Simulation summary

Q: What does B3LYP give for BiIn$_{7}$P$_{8}$S$_{8}$Zn$_{8}$ (R3m, no. 160)?
A: The E$_{form}$ is -0.6 eV per atom.

Q: What does HSE give for CrGe$_{7}$O$_{32}$Zr$_{8}$ (I-4, no. 82)?
A: The E$_{form}$ is -2.7 eV per atom.

Task: estimate the r²SCAN+rVV10 result for Eu$_{2}$H$_{3}$I (P-3m1, no. 164).
Answer: E$_{form}$ -1.0 eV per atom

As measured, CaTe (Fm-3m) has a formation enthalpy of -263.6 kJ/mol (B1, 298.15 K).
Task: estimate the HSE06+D3 result for NaCl-type calcium telluride.
Answer: E$_{form}$ -1.9 eV per atom

In experiments on CaTiO3 (Pnma), the formation enthalpy is -397.4 kcal/mol, or -3.447 eV/atom.
Q: What does HSE give for calcium titanium oxide (R-3, no. 148)?
A: The E$_{form}$ is -3.2 eV per atom.

Q: What does r²SCAN give for CuGe$_{24}$IrP$_{6}$Si$_{32}$ (P1, no. 1)?
A: The E$_{form}$ is 0.0 eV per atom.

Task: estimate the r²SCAN+rVV10 result for As$_{3}$Ge$_{2}$Li (Cc, no. 9).
Answer: E$_{form}$ -0.2 eV per atom

Task: estimate the r²SCANh result for Cu$_{6}$HfSi$_{2}$ (P4/mmm, no. 123).
Answer: E$_{form}$ -0.2 eV per atom

Task: estimate the r²SCAN result for C$_{2}$CsN$_{5}$ (C2/c, no. 15).
Answer: E$_{form}$ 0.1 eV per atom

Experimentally, Na2HfCl6 (phase not stated) has a formation enthalpy of -1857 kJ/mol (298 K).
Task: estimate the r²SCAN+rVV10 result for Na2HfCl6 (R-3).
Answer: E$_{form}$ -2.2 eV per atom

Q: What does r²SCAN give for AuCu$_{8}$Ga$_{7}$O$_{16}$ (P1, no. 1)?
A: The E$_{form}$ is -1.2 eV per atom.

Q: What does r²SCAN give for half-Heusler yttrium platinum antimonide?
A: The E$_{form}$ is -1.4 eV per atom.

Q: What does r²SCAN+rVV10 give for CuKTe$_{2}$ (P4/nmm, no. 129)?
A: The E$_{form}$ is -0.6 eV per atom.

Task: estimate the r²SCAN result for TcBe3 (P4/mmm).
Answer: E$_{form}$ -0.3 eV per atom

Task: estimate the r²SCAN+U result for CaLaFeWO6 (P1).
Answer: E$_{form}$ -2.8 eV per atom

Task: estimate the r²SCAN+rVV10 result for delta-Sb$_{2}$Te.
Answer: E$_{form}$ -0.1 eV per atom

Q: What does HSE06+D3 give for Ag2CdSnTe4 (I-42m)?
A: The E$_{form}$ is -0.2 eV per atom.

Q: What does r²SCAN+rVV10 give for Mg$_{3}$Pt$_{5}$ (Cmmm, no. 65)?
A: The E$_{form}$ is -0.7 eV per atom.

Task: estimate the r²SCAN result for Mg16Pt48B8O (Imm2) (no spin).
Answer: E$_{form}$ -0.6 eV per atom

Q: What does r²SCAN give for Sr2Pb2GdCu3O8 (P4/mmm)?
A: The E$_{form}$ is -1.9 eV per atom.

Task: estimate the r²SCAN result for Na$_{2}$O$_{3}$P (C2/m, no. 12).
Answer: E$_{form}$ -2.3 eV per atom

Task: estimate the r²SCAN result for HoRhSn (P-62m, no. 189).
Answer: E$_{form}$ -1.0 eV per atom

In experiments on Zn3O(SO4)2 (phase not stated), the formation enthalpy is -2320.4 kJ/mol (298 K).
Task: estimate the r²SCAN result for zinc oxysulfate (P2$_{1}$/m, no. 11).
Answer: E$_{form}$ -1.6 eV per atom

Q: What does r²SCAN give for HfN$_{2}$Sc$_{2}$ (R-3m, no. 166)?
A: The E$_{form}$ is -1.7 eV per atom.

Task: estimate the r²SCAN result for Ca2NdNbO6 (P21/c).
Answer: E$_{form}$ -3.3 eV per atom

Q: What does HSE give for BiCaIS$_{2}$ (C2/m, no. 12)?
A: The E$_{form}$ is -1.2 eV per atom.

Q: What does r²SCAN+rVV10 give for Ag$_{2}$CdGeSe$_{3}$Te (Cm, no. 8)?
A: The E$_{form}$ is -0.3 eV per atom.

Q: What does r²SCAN give for BaBi$_{2}$O$_{4}$ (C2/c, no. 15)?
A: The E$_{form}$ is -1.8 eV per atom.

Task: estimate the r²SCANh result for Ca$_{16}$Ge$_{15}$O$_{48}$Sn (P-1, no. 2).
Answer: E$_{form}$ -2.5 eV per atom

Task: estimate the HSE result for BrMoO$_{4}$Pr (C2/m, no. 12).
Answer: E$_{form}$ -2.5 eV per atom

Q: What does r²SCAN give for InSbO4 (P2/c)?
A: The E$_{form}$ is -1.7 eV per atom.

Task: estimate the r²SCAN+rVV10 result for strontium zinc tungstate (P2$_{1}$/c, no. 14).
Answer: E$_{form}$ -2.8 eV per atom